Simulation summary

According to BEEF-vdW, the (11-20) surface of Sr2NiCu (space group R3m) (4.2 Å film) has a workfunction of 3.04 eV. According to HSE06, Ir$_{5}$Pt(100) (space group Cmmm, No. 65) (5.8 Å film) has a workfunction of 5.55 eV. According to HSE06, a neutral Te vacancy defect in a sheet of Cr$_{2}$PdTe$_{6}$ (36-atom cell) has a workfunction of 5.45 eV. At the PBEsol level, a (110) film of RuPt3 (about 10 Å thick ({100} on the underlying cubic axes), with Ni for the outermost Pt) shows a workfunction of 4.87 eV.